First-principles data

HSE06 predicts that Nb3Mo3Ge2Si (P-62m, no. 189) has a volume of 15.5 Å³/atom.
MS2 gives Al4NPAs2 (P-42m, no. 111) (-2% biaxial strain in the (001) plane) (remark: doubtful: the gap is so narrow that the bands may be crossed or inverted) a computed direct band gap of 0.069 eV.
rVV10 gives N2S3O2 (C2/c, no. 15) (at 4 GPa) a computed E_gap of 1.09 eV.
r²SCAN predicts that PbCd3TeSSe2 (Cm, no. 8) has an εs of 12.3.
PBEsol predicts that Ta2NbAsB2 (Amm2, no. 38) (on the lattice of Ta2NbAsP2) has a DOS near EF (about ±0.2 eV) of 0.802 states/eV per atom.
PBEsol predicts that PtMnSe4 (P2/m, no. 10) (remark: not the ground state) has a net spin moment of 0.48 Bohr magnetons per atom.
r²SCAN predicts that Ta3Mn3Ir3Al2Tl (Imm2, no. 44) (-2.25% biaxial strain in the (001) plane) has a lowest Γ-point phonon frequency excluding acoustic modes (imaginary reported as negative) of 104.0 1/cm.
r²SCAN predicts that HgZnS2 (P3m1, no. 156) has a volume of 22.6 Å³/atom.